Calculated properties

Compound & Space group & Case & Method & Remark & Result \\
\hline
hydrogen adatom on Al-terminated Al$_3$Ti(110) bearing 17.1 preadsorbed hydrogen atoms per square nanometre & - & 1.4 nm² cell & r2SCAN+rVV10//rev-vdW-DF2 & the same calculation in rev-vdW-DF2 missed its lab check on clean surfaces; the search may have missed a lower arrangement of the layer & energy of formation from H$_2$(g) -0.09 eV; adsorption energy relative to that on the clean surface (positive = destabilized) 0.10 eV \\
CH$_3$OH(ads) → CH$_3$O(ads) + H(ads) on the Rh(100) surface & - & - & RPBE//rev-vdW-DF2 & not checked against measurements & Δ$_r$E for separately adsorbed species -0.13 eV \\
glassy MgSiO$_3$ & - & reaction Si-O + HCl → Si-Cl + H-O of one molecule with one Si-O bond, lowest found in a search over such bonds & rev-vdW-DF2 on r2SCAN+rVV10 geometries & the same calculation in r2SCAN+rVV10 missed its lab check on reaction energies; a learned potential made the glass; the search is unsure in glasses with a metal & ΔE$_{rxn}$ (vs. free molecule + empty glass, negative = favourable) 0.46 eV \\
Si2H6 adsorbed on Si-terminated MnP-type RhSi(011) (axes b < a < c) precovered with 4.4 PF3 per nm² & - & 1.58 nm² cell & optB88-vdW//rev-vdW-DF2 & the same calculation in rev-vdW-DF2 missed its lab check on clean surfaces; an adsorbed state may be short-lived; it binds differently on the clean surface & adsorption energy relative to that on the clean surface (positive = destabilized) 0.27 eV \\
hydroxylated monoclinic HfO2(-111), with 2.3 terminal OH and 2.3 bridging OH per nm² & - & reaction O-H* + SiH4 → O-SiH3* + H2 (first ligand exchange), 1.31 nm² cell & RPBE//r2SCAN+rVV10 & not checked against measurements & reactant adsorption energy (negative if bound) 0.66 eV; reaction energy from separated reactants to separated products -0.49 eV; energy of the separated products relative to the separated reactants for the best site identified -0.23 eV; ΔE$_{rxn}$ from separated reactants to products still adsorbed on the surface -0.32 eV; energy of desorption of the volatile reaction product -0.17 eV \\
wurtzite aluminium nitride & P6$_3$mc & Hf–Ti defect pair (Hf$_\text{Al}$–Ti$_\text{Al}$), charge -1, spin 3/2, about C1 symmetry, nucleus: Al with 4 N at 1.80 to 1.91 Å, 3.2 Å from the atom with the most spin & hybrid DFT (HSE06) & the ground state is unsure; the isotropic part lacks core polarization & principal ²⁷Al hyperfine coupling of smallest magnitude 16.0 MHz; intermediate-magnitude principal value of the ²⁷Al hyperfine tensor 16.4 MHz; aluminum-27 A-tensor principal value with the largest magnitude 19.3 MHz \\
diplatinum silicide & I4/mmm & free-standing (112) nanofilm (thickness 0.81 nm), 4 atomic layers & PBEsol on rescaled r2SCAN geometries & this method missed its lab check on elements' work functions & workfunction ϕ 5.31 eV \\
ordered AlSb$_{0.5}$As$_{0.5}$ & P$\bar{4}$m2 & Pb-on-Al substitution (Pb$_\text{Al}$), an ordered alloy & hybrid DFT (HSE06) & this method missed its lab check on levels & full width at half maximum of the emission band at 300 K for hole capture at charge 0 0.28 eV \\
Si$_3$Ge (space group P-4m2) in which Al replaces 0.521% of the Si atoms (1.9×10²⁰ cm⁻³) & - & ordered alloy, periodic array of neutral dopants, site beside 2 Si and 2 Ge, at the undoped r2SCAN lattice, site symmetry mm2, no spin-orbit coupling & LAK on r2SCAN geometries & not checked against measurements & computed undoped host band gap 0.929 eV \\
Ge(100)-(2×1), with one H on each dimer atom & - & O atom (in HO3Ru; bonded to Ru, and to Ge of the surface) of reacted RuO4 (split into GeHO3Ru (with GeH from the slab, on Ge) and O (on Ge)), coverage 0.78 per nm² & r2SCAN ΔSCF on r2SCAN+rVV10 geometries & not checked against measurements; other products may be lower; less sure, as electrons probably drifted into a level that the hole pulls down & O 1s BE shift (reference: O attached to Ru in RuO$_4$ vapor) -5.39 eV; final-state contribution to the O 1s core-level shift relative to O bonded to Ru in gas-phase RuO$_4$ -2.51 eV \\
oxygen vacancy near the a-SiO$_2$/β-Ga$_2$O$_3$($\bar{2}$01) interface & - & 0.4 Å into the amorphous SiO2 from interface 2, at a site bonded to 2 Ga + 1 Si, Fermi level at the VBM of β-Ga2O3, against O2 molecules & HISS & one site in one model; not checked against measurements & formation energy (q = +2) -3.70 eV; formation energy (q = +1) 0.50 eV; formation energy (q = 0) 4.99 eV \\
H interstitial in an amorphous In-Si mixed oxide (In:Si = 5:1 by moles of metal) & - & mean over sites & HSE06 (relaxed in HSE06) & a learned potential made the glass; not checked against measurements; in r2SCAN it would probably ionise first at some sites & min. hopping barrier (single hop), H moving among metals, charge state -1 0.78 eV \\
wurtzite ZnO & P63mc & P on O's site, net spin 1 μB at charge +6 and 0 μB at charge +5 & DFT (r2SCAN) & it has rearranged away from the named sites; the same atoms are lower as another defect; an unsure charge correction; one vibration describes it poorly; one charge would lose its carrier to a band; such barriers missed their lab check, and real ones can be far lower & classical electron-capture energy barrier from the crossing of the configuration-coordinate curves, initial charge +6 1.33 eV; classical hole-capture energy barrier from the crossing of the configuration-coordinate curves, initial charge +5 0.88 eV \\
monoclinic zirconium oxide & - & F–Y defect pair (F$_\text{O}$–Y$_\text{Zr}$), in its lowest form at each charge & DD-r2SCAN & not checked against measurements & ε(+1/0) − E$_v$ 0.70 eV; linear pressure coefficient of ε(+1/0) − E$_{VBM}$ 4 meV/GPa; d(E$_C$ − E$_T$)/dp, +1/0 level -2 meV/GPa \\
α-aluminium oxide & R$\bar{3}$c & C–La defect pair (C$_\text{Al}$–La$_\text{Al}$), charge -1, C1 symmetry & RPBE at r2SCAN's lattice & - & ⟨d(C–O)⟩ over 2 O neighbors of the defect C 1.368 Å \\
MoC & P-6m2 & Mg migration by the interstitial mechanism & DFT (r2SCAN) & - & q$_{Bader}$(Mg) at the transition state 1.49 e; magnetic moment of Mg at the transition state 0 μ_B; saddle-point relaxation volume 15.1 Å^3; d$_{min}$(Mg-C) at the TS 2.01 Å; d$_{min}$(Mg-Mo) at the TS 2.25 Å \\
amorphous phase of In-Ga-Zn-O with 3:1:1 cation stoichiometry & - & In atom (bonded to 6 O at 2.15 to 2.27 Å), defect-free, quenched sample 5 & HSE06 on r2SCAN geometries & such values missed their lab check, which had only other elements; a learned potential made the glass & ¹¹⁵In C_Q 214 MHz \\
bare cubic TaN(100), distorted & - & C atom (bonded to N and 3 C; one of 2 alike) of intact adsorbed SiH2(NHtBu)2, coverage 0.65 per nm² & r2SCAN on r2SCAN+rVV10 geometries & the thin slab distorts; the surface is metastable, as it has a lower form; the hole is probably overscreened in this small cell & Bader charge of C with the core hole (hole charge included) -0.70 e; increase in the adsorbate's Bader electron population with the core hole (an overestimate of the charge transfer) 0.43 \\
β-trisilicon tetranitride & - & Si–Ti defect pair (Si$_\text{N}$–Ti$_\text{Si}$), charge 0, spin 1/2, on the N site with 3 Si at a mean 1.73 Å, about Cs symmetry, nucleus: Si with 3 N at 1.73 to 1.82 Å and 1 Ti at 2.32 Å, 2.32 Å from the atom with the most spin & hybrid DFT (HSE06) & the isotropic part lacks core polarization & ²⁹Si isotropic hyperfine coupling constant 69.3 MHz; ²⁹Si dipolar hyperfine coupling T (A∥ = a$_{iso}$ + 2T) 2.85 MHz \\
bare WC(0001), ending in W & - & ordered monolayer of the carboxylic acid C5H10O2 (R-COOH → RCOO* + ½ H2, R = butyl), 3.9 molecules per nm², 2 per cell & optB88-vdW on rev-vdW-DF2 geometries & this kind of calculation missed its lab check; such changes were mostly too negative; noisy by about 0.05 eV; a carboxylate has bent over, and binds through its carbon too & ΔΦ -1.19 eV \\
the reaction SiHBr3* → SiHBr2* + Br* on Si-terminated HfSi(210) (axes b < c < a) & - & - & rev-vdW-DF2 & the barrier may be too low, as DFT didn't follow the whole path; it probably has a faster way to split & length of the breaking Si-Br bond in the transition state 2.93 Å; rigid-slab imaginary frequency at the first-order saddle point, given as a positive number 22 cm-1; q$_{Bader}$(ads) at the TS -1.13 e; ZPE correction to E$_a$,fwd 0.02 eV \\
wurtzite GaN & P63mc & As on N's site next to B on Ga's site, net spin 1 μB at charge +1 and 0 μB at charge 0 & DD-r2SCAN & - & ε(+1/0) − E$_v$ 0.86 eV; donor ionization energy (+1/0) 2.83 eV \\
Al(CH$_3$)$_3$ on PF$_3$-covered, Al-terminated RuAl(100) (PF$_3$ coverage 1.9 nm⁻²) & - & 1.07 nm² cell & rev-vdW-DF2 & an adsorbed state may be short-lived & q$_{ads}$ (Bader) -0.24 e; adsorbate-induced work function change -0.32 eV; top harmonic vibrational frequency of the adsorbed species 3003 cm-1 \\
elemental tin & I4$_1$/amd & white-tin-type structure, in tension along [110], other stresses relaxed & DFT (r2SCAN) & this method missed its lab check & ideal tensile strength σ$_{ideal}$ at the first Cauchy stress maximum 5.35 GPa; ideal strength to Young's modulus ratio 0.069 \\
m-ZrO$_2$ ($\bar{1}$11) slab in vacuum (P21/c, 6 cation layers) & - & bare, doped with 1 Sn for Zr per 44 Å² cell, dopants in the middle layers & PBEsol on r2SCAN+rVV10 geometries & not checked against measurements & solution energy (taking up rutile SnO2 and giving off monoclinic ZrO2) 0.491 eV per Sn; size of the change in the vacuum-level discontinuity caused by doping 0.00 eV \\
Mg diffusion along the Σ9 (221)[1-10] symmetric tilt grain boundary in fcc Al & - & - & DFT (PBEsol) & the same calculation in r2SCAN missed its lab check & segregation energy, E$_{seg}$, with respect to the most stable bulk site in Al (negative for attraction) -0.15 eV \\
CCHCHC* dissociation to 2 CHC* on Ir(100) & - & - & RPBE//rev-vdW-DF2 & - & forward activation barrier from the adsorbed reactant 1.37 eV \\
interstitial H in amorphous In2O3 (in cells of 150 atoms) & - & mean over sites & DFT (r2SCAN) & a learned potential made the glass; not checked against measurements; some of its traps are shallow in r2SCAN, and may ionise in a larger cell & E(OH beside 2 trapped e⁻) − E(hydride) at charge -1 -0.18 eV \\
amorphous indium gallium oxide with an atomic In:Ga ratio of 1:5 & - & O atom (bonded to 1 In and 2 Ga; to 2 In and 2 Ga without the defect; 3.73 Å from the defect) at an O vacancy holding one H (charge -1; as H on metal; the missing O was bonded to 1 In and 2 Ga; nearest metals In at 1.9 Å, Ga at 2.0 Å, Ga at 2.8 Å, Ga at 3.5 Å and Ga at 3.6 Å) & LAK on r2SCAN geometries & such values missed their lab check; a learned potential made the glass; it may ionize in a larger cell; metals trap two of the electrons, and in HSE06 such forms are almost never as stable as charge +1; the sign means little, as η is near 1 & ¹⁷O quadrupolar coupling constant C_Q 3.56 MHz \\
amorphous SiO2 with 4.1 OH per nm² & - & band of the symmetric Si-Cl stretch of Cl bonded to Si (the higher in wavenumber of 2 such; one mode per cell) at the reacting site after the step O-H* + Si2Cl6 → O-Si(SiCl3)Cl2* + HCl (SiCl3 = trichlorosilyl), 1.5 nm² cell & DFT (PBEsol) & one small patch, and a learned potential made the glass; the product may have lower forms & average length of the stretching bonds 2.045 Å \\
glassy ZnSnO$_3$ & - & reaction Sn-O + NH3 → Sn-NH2 + H-O of one molecule with one Sn-O bond, at one 2.06 Å bond picked as typical, with the attacked Sn bonded to 6 O, and the leaving O to 2 Zn and 2 Sn at angles of 91°, 98° and 104° to the bond, with the molecule beside it, before it reacts & r2SCAN+rVV10 & a learned potential made the glass; other bonds change too & Bader effective charge of the Sn being attacked 2.53 e; atoms-in-molecules (AIM) net charge of the leaving oxygen -1.27 e; Bader charge of the nitrogen from the molecule -1.43 e; Bader charge on the transferred H atom 0.45 e \\
A-type lanthanum(III) oxide & - & Cu-on-La substitution (Cu$_\text{La}$), charge +2, spin 1, about C1 symmetry, nucleus: O with 3 La at 2.28 to 2.36 Å, 3.23 Å from the atom with the most spin & r2SCAN on HSE06 geometries & a lower, rearranged state exists & ¹⁷O quadrupolar coupling constant C$_Q$ -2.30 MHz; Voronoi spin population of the atom 0.091 electrons \\